- gaseous ZrCl3(Me-amd), name: trichloro(N,N'-dimethylacetamidinato)zirconium: binary-encounter-Bethe (BEB) theory on G0W0 levels//ωB97X-D3(BJ) (remark: not checked against measurements) total ionization cross section at an incident electron energy of 10 eV 0.134 Å², total ionization cross section at an incident electron energy of 12 eV 0.887 Å², total ionization cross section at an incident electron energy of 15 eV 4.53 Å², total ionization cross section at an incident electron energy of 20 eV 11.4 Å², total ionization cross section at an incident electron energy of 30 eV 20.8 Å², total ionization cross section at an incident electron energy of 50 eV 28.4 Å²
- gaseous MgCl(NH2), name: amidochloromagnesium: binary-encounter-Bethe (BEB) theory on G0W0 levels//ωB97X-D3(BJ) (remark: not checked against measurements) total ionization cross section at an incident electron energy of 10 eV 0.0964 Å², total ionization cross section at an incident electron energy of 12 eV 0.507 Å², total ionization cross section at an incident electron energy of 15 eV 1.96 Å², total ionization cross section at an incident electron energy of 20 eV 4.24 Å², total ionization cross section at an incident electron energy of 30 eV 7.03 Å², total ionization cross section at an incident electron energy of 50 eV 9.02 Å²
- gaseous Pt(vtms)(CO)2, name: dicarbonyl(vinyltrimethylsilane)platinum: binary-encounter-Bethe (BEB) theory on Hartree-Fock orbitals with an ωB97M-V threshold (remark: not checked against measurements) total ionization cross section at an incident electron energy of 10 eV 0.180 Å², total ionization cross section at an incident electron energy of 12 eV 0.926 Å², total ionization cross section at an incident electron energy of 15 eV 3.25 Å², total ionization cross section at an incident electron energy of 20 eV 8.73 Å², total ionization cross section at an incident electron energy of 30 eV 17.5 Å², total ionization cross section at an incident electron energy of 50 eV 25.0 Å²
- gaseous InMe2Ph, name: dimethyl(phenyl)indium: binary-encounter-Bethe (BEB) theory on G0W0 levels//ωB97X-D3(BJ) (remark: not checked against measurements) total ionization cross section at an incident electron energy of 10 eV 0.578 Å², total ionization cross section at an incident electron energy of 12 eV 1.92 Å², total ionization cross section at an incident electron energy of 15 eV 4.84 Å², total ionization cross section at an incident electron energy of 20 eV 10.4 Å², total ionization cross section at an incident electron energy of 30 eV 18.3 Å², total ionization cross section at an incident electron energy of 50 eV 24.5 Å²
- gaseous SnMe3Et, name: ethyltrimethyltin: binary-encounter-Bethe (BEB) theory on G0W0 levels//ωB97X-D3(BJ) (remark: not checked against measurements) total ionization cross section at an incident electron energy of 10 eV 0.0712 Å², total ionization cross section at an incident electron energy of 12 eV 0.982 Å², total ionization cross section at an incident electron energy of 15 eV 3.13 Å², total ionization cross section at an incident electron energy of 20 eV 8.14 Å², total ionization cross section at an incident electron energy of 30 eV 14.9 Å², total ionization cross section at an incident electron energy of 50 eV 19.8 Å²
- gaseous SiMe3(Me-amd), name: (N,N'-dimethylacetamidinato)trimethylsilane: binary-encounter-Bethe (BEB) theory on G0W0 levels//ωB97X-D3(BJ) (remark: not checked against measurements) total ionization cross section at an incident electron energy of 10 eV 0.449 Å², total ionization cross section at an incident electron energy of 12 eV 1.45 Å², total ionization cross section at an incident electron energy of 15 eV 4.24 Å², total ionization cross section at an incident electron energy of 20 eV 11.0 Å², total ionization cross section at an incident electron energy of 30 eV 20.5 Å², total ionization cross section at an incident electron energy of 50 eV 28.0 Å²
- gaseous Mg(OH)(OiPr), name: hydroxo(isopropoxo)magnesium: binary-encounter-Bethe (BEB) theory on G0W0 levels//ωB97X-D3(BJ) (remark: not checked against measurements) total ionization cross section at an incident electron energy of 10 eV 0.0595 Å², total ionization cross section at an incident electron energy of 12 eV 0.619 Å², total ionization cross section at an incident electron energy of 15 eV 2.25 Å², total ionization cross section at an incident electron energy of 20 eV 5.69 Å², total ionization cross section at an incident electron energy of 30 eV 10.6 Å², total ionization cross section at an incident electron energy of 50 eV 14.6 Å²
- gaseous Zr(OMe)4(OMe2), name: (dimethyl ether)tetramethoxozirconium: binary-encounter-Bethe (BEB) theory on Hartree-Fock orbitals with an ωB97M-V threshold (remark: not checked against measurements) total ionization cross section at an incident electron energy of 10 eV 0.161 Å², total ionization cross section at an incident electron energy of 12 eV 0.779 Å², total ionization cross section at an incident electron energy of 15 eV 2.88 Å², total ionization cross section at an incident electron energy of 20 eV 8.27 Å², total ionization cross section at an incident electron energy of 30 eV 17.4 Å², total ionization cross section at an incident electron energy of 50 eV 25.8 Å²
- gaseous YCp2(SH), name: bis(cyclopentadienyl)(sulfanyl)yttrium: binary-encounter-Bethe (BEB) theory on Hartree-Fock orbitals with an ωB97M-V threshold (remark: not checked against measurements) total ionization cross section at an incident electron energy of 10 eV 0.964 Å², total ionization cross section at an incident electron energy of 12 eV 3.26 Å², total ionization cross section at an incident electron energy of 15 eV 6.46 Å², total ionization cross section at an incident electron energy of 20 eV 12.6 Å², total ionization cross section at an incident electron energy of 30 eV 21.3 Å², total ionization cross section at an incident electron energy of 50 eV 28.3 Å²
- gaseous CH2F, name: fluoromethyl radical: binary-encounter-Bethe (BEB) theory on G0W0 levels//ωB97X-D3(BJ) (remark: not checked against measurements) total ionization cross section at an incident electron energy of 10 eV 0.0289 Å², total ionization cross section at an incident electron energy of 12 eV 0.147 Å², total ionization cross section at an incident electron energy of 15 eV 0.338 Å², total ionization cross section at an incident electron energy of 20 eV 0.889 Å², total ionization cross section at an incident electron energy of 30 eV 2.08 Å², total ionization cross section at an incident electron energy of 50 eV 3.29 Å²
- gaseous MoCl4(OMe), name: tetrachloro(methoxo)molybdenum: binary-encounter-Bethe (BEB) theory on G0W0 levels//ωB97X-D3(BJ) (remark: not checked against measurements) total ionization cross section at an incident electron energy of 10 eV 0.0473 Å², total ionization cross section at an incident electron energy of 12 eV 0.687 Å², total ionization cross section at an incident electron energy of 15 eV 3.65 Å², total ionization cross section at an incident electron energy of 20 eV 9.18 Å², total ionization cross section at an incident electron energy of 30 eV 16.6 Å², total ionization cross section at an incident electron energy of 50 eV 22.4 Å²
- gaseous Zn(vinyl)2, name: divinylzinc: binary-encounter-Bethe (BEB) theory on G0W0 levels//ωB97X-D3(BJ) (remark: not checked against measurements) total ionization cross section at an incident electron energy of 10 eV 0.0276 Å², total ionization cross section at an incident electron energy of 12 eV 0.880 Å², total ionization cross section at an incident electron energy of 15 eV 2.41 Å², total ionization cross section at an incident electron energy of 20 eV 5.19 Å², total ionization cross section at an incident electron energy of 30 eV 9.24 Å², total ionization cross section at an incident electron energy of 50 eV 12.6 Å²